| compound | case | functional | remark | result |
|---|---|---|---|---|
| one F atom replacing one O atom in amorphous In-Ga-Zn oxide (In:Ga:Zn atomic ratio 1:3:2) | Ga–O bond distances of 1.85, 1.87 and 1.89 Å at this oxygen site before the defect is introduced | r2SCAN | a learned potential made the glass; not checked against measurements; one site in one model | O-vacancy filling reaction energy vs. ½F2 (q_empty = +2, q_filled = +1, EF at CBM, favorable below zero) -3.31 eV |
| Cl dopant at the O site of amorphous In-Zn-O with cation ratio In:Zn = 1:3 | where the host O had one 2.02 Å bond to Zn and three bonds to In of 2.11, 2.11 and 2.45 Å | HISS | a learned potential made the glass; not checked against measurements; one site in one model | O-vacancy filling reaction energy vs. ½Cl2 (q_empty = 0, q_filled = +1, EF at CBM, favorable below zero) -1.79 eV; O-vacancy filling reaction energy vs. ½Cl2 (q_empty = +2, q_filled = +1, EF at CBM, favorable below zero) -1.34 eV |
| F dopant at the O site of amorphous Ga-Zn-O with cation ratio Ga:Zn = 2:1 | on a host O site, original nearest neighbours Ga (1.84 Å), Ga (1.88 Å) and Zn (1.96 Å) | r2SCAN | a learned potential made the glass; not checked against measurements; one site in one model; includes a lasting rearrangement of the glass | O-vacancy filling reaction energy vs. ½F2 (q_empty = 0, q_filled = +1, EF at CBM, favorable below zero) -4.72 eV; O-vacancy filling reaction energy vs. ½F2 (q_empty = +2, q_filled = +1, EF at CBM, favorable below zero) -5.32 eV |
| F dopant at the O site of amorphous In-Ga-O with cation ratio In:Ga = 1:5 | on a host O site, original nearest neighbours Ga (1.84 Å), Ga (1.87 Å) and In (2.09 Å) | HSE06 (relaxed in HSE06) | a learned potential made the glass; not checked against measurements; one site in one model; includes a lasting rearrangement of the glass | O-vacancy filling reaction energy vs. ½F2 (q_empty = 0, q_filled = +1, EF at CBM, favorable below zero) -4.52 eV |
| Cl dopant at the O site of amorphous In-Ga-O with cation ratio In:Ga = 2:1 | in place of an O atom that was bonded to two Ga (1.87, 1.89 Å) and two In (2.41, 2.47 Å) | r2SCAN | a learned potential made the glass; not checked against measurements; one site in one model; includes a lasting rearrangement of the glass | O-vacancy filling reaction energy vs. ½Cl2 (q_empty = +2, q_filled = +1, EF at CBM, favorable below zero) -1.45 eV |
| N on O's site in amorphous Ga-Zn oxide (Ga:Zn = 5:1) | at an O site originally bonded to Ga at 1.81 Å, Ga at 1.92 Å, Zn at 2.02 Å | HSE06 | a learned potential made the glass; not checked against measurements, and a related check on crystals missed; one site in one model | O-vacancy filling reaction energy vs. ½N2 (q_empty = 0, q_filled = -1, EF at CBM, favorable below zero) -0.41 eV; O-vacancy filling reaction energy vs. ½N2 (q_empty = +2, q_filled = -1, EF at CBM, favorable below zero) -1.78 eV |
| chlorine substituting for oxygen in amorphous In2O3 | O site originally coordinated by four In atoms at 2.10, 2.18, 2.21 and 2.22 Å | DD-PBE0 | a learned potential made the glass; not checked against measurements; one site in one model; includes a lasting rearrangement of the glass | O-vacancy filling reaction energy vs. ½Cl2 (q_empty = +2, q_filled = +1, EF at CBM, favorable below zero) -1.20 eV |